In2GaAl2As5 (I-4m2) / DFT-PBEsol / E_form -0.30 eV per atom
monoclinic RbKSe5 (Cm) / vdW-DF-C09 / cell volume per atom 29.1 A^3/atom
tetragonal YScSe (P4/nmm), under biaxial strain of +1.6% in the (001) plane, other dimensions fixed / OFR2 / density of electronic states g(E) within roughly 0.2 eV on either side of the Fermi level 0.851 states/eV per atom
orthorhombic Cu5Al6 (Immm) / optB88-vdW (remark: doubtful: it includes the strain energy of another functional's geometry) / E_form -0.17 eV per atom